First-principles data

formula & system & functional & remark & result \\
\hline
rutile TiO2 with 2 W for Ti and 1 Ti vacancy in 16 formula units & lowest arrangement found, stress-free, space group Fmmm & r2SCAN+rVV10 & not checked against measurements & ECoN(W) 5.1; max. W displacement from ideal site 0.22 Å; max. O displacement from ideal site 0.15 Å \\
tetragonal polymorph of Hf₀.₅Zr₀.₅O₂ (P42/nmc) with 6.25% of its cation sites taken by Y and 3.12% by W & 0 GPa, Zr₁₅Hf₁₄Y₂WO₆₄ quasirandom supercell, single configuration & r2SCAN+rVV10 & - & ECN of W 4.5; average first-shell bond length of W 1.850 Å; ECN of O 3.3; average first-shell bond length of O 2.136 Å \\